First-principles data

formula & system & method & remark & result \\
\hline
Cu2O(100) model of the Cu native oxide, with 5.6 bridging OH sites per nm² & HfCl4 adsorbed, 1.43 nm² surface unit cell & r2SCAN+rVV10 & - & change in the cell's dipole moment on adsorption (positive if its positive end points outward) -0.81 e Å; zero-point correction to the adsorption energy 0.02 eV; harmonic entropy of adsorption (250 °C, 1 bar) -177 J/(mol K) \\
hydroxylated (-111) surface of monoclinic ZrO2, with 4.5 bridging OH groups per nm² & dicarbonyl(cyclopentadienyl)(ethyl)ruthenium adsorbed, 1.33 nm² surface unit cell & r2SCAN+rVV10 & - & change in the cell's dipole moment on adsorption (positive if its positive end points outward) 0.54 e Å; zero-point correction to the adsorption energy 0.05 eV; harmonic entropy of adsorption (250 °C, 1 bar) -205 J/(mol K) \\
SiOCH, modeled as methylated amorphous SiO2 with 2.8 Si-CH3 and 1.4 OH per nm² & (tert-butylimido)tris(dimethylamido)tantalum adsorbed, 1.45 nm² surface unit cell & r2SCAN+rVV10 & one patch of a glass that a learned potential made; the slab may have a lower form & change in the cell's dipole moment on adsorption (positive if its positive end points outward) 0.35 e Å; zero-point correction to the adsorption energy 0.14 eV; harmonic entropy of adsorption (250 °C, 1 bar) -271 J/(mol K) \\
pristine W(110) & butanoic acid adsorbed, 1.13 nm² surface unit cell & r2SCAN+rVV10 & the adsorbed molecule has a nearly broken bond & change in the cell's dipole moment on adsorption (positive if its positive end points outward) 0.47 e Å; change in work function on adsorption -0.76 eV; zero-point correction to the adsorption energy -0.04 eV; harmonic entropy of adsorption (250 °C, 1 bar) -205 J/(mol K) \\
H-terminated Si(100)-(2×1), one H per surface dimer atom & pyridine adsorbed, 1.18 nm² surface unit cell & r2SCAN+rVV10 & - & change in the cell's dipole moment on adsorption (positive if its positive end points outward) 0.52 e Å; zero-point correction to the adsorption energy 0.02 eV; harmonic entropy of adsorption (250 °C, 1 bar) -143 J/(mol K) \\
amorphous Al2O3 surface with an OH density of 7.2 nm⁻² & HfI4 adsorbed, 1.11 nm² surface unit cell & r2SCAN+rVV10 & includes a surface proton's move; one patch of a glass that a learned potential made; the slab has a lower form & change in the cell's dipole moment on adsorption (positive if its positive end points outward) -0.98 e Å; zero-point correction to the adsorption energy 0.04 eV; harmonic entropy of adsorption (250 °C, 1 bar) -212 J/(mol K) \\
β-Si3N4(0001) surface terminated with 6.0 Si-H and 6.0 NH groups per nm² & HfCl4 adsorbed, 1.50 nm² surface unit cell & r2SCAN+rVV10 & - & change in the cell's dipole moment on adsorption (positive if its positive end points outward) -0.42 e Å; zero-point correction to the adsorption energy 0.00 eV; harmonic entropy of adsorption (250 °C, 1 bar) -162 J/(mol K) \\
pristine Co(0001) & pentakis(dimethylamido)tantalum adsorbed, 0.84 nm² surface unit cell & r2SCAN+rVV10 & crowded by its periodic images & change in the cell's dipole moment on adsorption (positive if its positive end points outward) 0.70 e Å; change in work function on adsorption -1.50 eV; zero-point correction to the adsorption energy -0.06 eV; harmonic entropy of adsorption (250 °C, 1 bar) -205 J/(mol K) \\
TiN(100) (clean surface) & trichloro(propyl)silane adsorbed, 1.16 nm² surface unit cell & r2SCAN+rVV10 & - & change in the cell's dipole moment on adsorption (positive if its positive end points outward) -0.39 e Å; change in work function on adsorption 0.58 eV; zero-point correction to the adsorption energy 0.02 eV; harmonic entropy of adsorption (250 °C, 1 bar) -205 J/(mol K) \\
Mo(110), with half a layer of O in threefold hollows (2×1) & (dimethylamino)trimethylsilane adsorbed, 1.12 nm² cell & r2SCAN+rVV10 & - & change in the cell's dipole moment on adsorption (positive if its positive end points outward) 0.61 e Å; change in work function on adsorption -0.98 eV; zero-point correction to the adsorption energy 0.07 eV; harmonic entropy of adsorption (250 °C, 1 bar) -211 J/(mol K) \\
amorphous TiO2 surface with an OH density of 4.1 nm⁻² & dichlorobis(cyclopentadienyl)hafnium adsorbed, 1.46 nm² surface unit cell & r2SCAN+rVV10 & one patch of a glass that a learned potential made & change in the cell's dipole moment on adsorption (positive if its positive end points outward) 0.50 e Å; zero-point correction to the adsorption energy 0.07 eV; harmonic entropy of adsorption (250 °C, 1 bar) -212 J/(mol K) \\
pristine Cu(111) & (cyclopentadienyl)trimethoxohafnium adsorbed, 0.88 nm² surface unit cell & r2SCAN+rVV10 & - & change in the cell's dipole moment on adsorption (positive if its positive end points outward) 0.59 e Å; change in work function on adsorption -1.21 eV; zero-point correction to the adsorption energy 0.01 eV; harmonic entropy of adsorption (250 °C, 1 bar) -235 J/(mol K) \\